First-principles data

Crystal & System & Method & Remark & ⁷¹Ga quadrupole coupling constant (C_Q) [MHz] & Asymmetry η_Q of the quadrupole coupling tensor \\
\hline
amorphous phase of In-Ga-Zn-O with 1:4:1 cation stoichiometry & Ga atom (with a share of the trapped electrons; neighbours O at 1.88, 1.90, 2.05 and 2.14 Å; nearest metal Ga at 2.44 Å; 3.93 Å from the defect) at an O vacancy holding one H (charge -1; as H on metal; the missing O was bonded to 1 In, 2 Ga and 1 Zn; nearest metals Ga at 1.7 Å, Zn at 2.1 Å, In at 2.3 Å, Ga at 2.6 Å and Ga at 3.4 Å) & DFT (r2SCAN) & such values missed their lab check; a learned potential made the glass; metals trap two of the electrons, and in HSE06 such forms are almost never as stable as charge +1; includes a lasting rearrangement of the glass & -25.9 & 0.46 \\